First-principles data

When the aqueous reaction Br2 + Cd(OH)(SeH)(H2O)2 → CdBr(OH)(H2O)2 + SeHBr (undissociated molecules at 1 mol/L in pure water, no explicit solvent) is calculated with PBE0-D3(BJ)/SMD//B3LYP-D4 (remark: checked against only a few measurements), the Gibbs energy of reaction at 25 °C is -109.7 kJ/mol.

When the aqueous reaction H2O + Si(OH)3(CF3) → CHF3 + Si(OH)4 (undissociated molecules at 1 mol/L in pure water, no explicit solvent) is calculated with ωB97M-V/C-PCM//B3LYP-D4 (remark: checked against only a few measurements), the Gibbs energy of reaction at 25 °C is -136.5 kJ/mol.

When the solution-phase reaction HCl + Cd(OH)(SH)(H2O)2 → H2S + CdCl(OH)(H2O)2 (solvent: water) (1 M in pure H2O, no dissociation, no explicit solvent waters) is calculated with ωB97M-V/SMD//B3LYP-D4 (remark: checked against only a few measurements), the Gibbs energy of reaction at 25 °C is -46.6 kJ/mol and the electronic energy of reaction is -48.2 kJ/mol.

When the conversion of H2O + SnF3(OSi(OH)3) to Si(OH)4 + SnF3(OH) in water (1 M in pure H2O, no dissociation, no explicit solvent waters) is calculated with ωB97M-V/SMD//B3LYP-D4 (remark: checked against only a few measurements), the Gibbs energy of reaction at 25 °C is -13.4 kJ/mol and the electronic energy of reaction is 8.1 kJ/mol.

When the reaction H3PO4 + Hf(OH)3(OHfF2(OH)) → P(O)(OH)2(OHfF2(OH)) + Hf(OH)4 in water (1 M in pure H2O, no dissociation, no explicit solvent waters) is calculated with ωB97M-V/C-PCM//B3LYP-D4 (remark: checked against only a few measurements), the Gibbs energy of reaction at 25 °C is -4.3 kJ/mol.

When the reaction H2O2 + Si(OH)3(SiH(SiH3)2) → H2O + Si(OH)3(OSiH(SiH3)2) in water (1 M in pure H2O, no dissociation, no explicit solvent waters) is calculated with PBE0-D3(BJ)/SMD//B3LYP-D4 (remark: checked against only a few measurements), the Gibbs energy of reaction at 25 °C is -494.8 kJ/mol.

When the solution-phase reaction CH3C(O)OOH + Si(OH)3(SiH2CH3) → CH3COOH + Si(OH)3(OSiH2CH3) (solvent: water) (1 M in pure H2O, no dissociation, no explicit solvent waters) is calculated with ωB97M-V/C-PCM//B3LYP-D4 (remark: checked against only a few measurements), the Gibbs energy of reaction at 25 °C is -562.5 kJ/mol.

When the aqueous reaction HBr + Al(OH)2(AsH2)(H2O) → AsH3 + AlBr(OH)2(H2O) (undissociated molecules at 1 mol/L in pure water, no explicit solvent) is calculated with LC-ωPBE-D3(BJ)/SMD//B3LYP-D4 (remark: checked against only a few measurements), the Gibbs energy of reaction at 25 °C is -117.5 kJ/mol.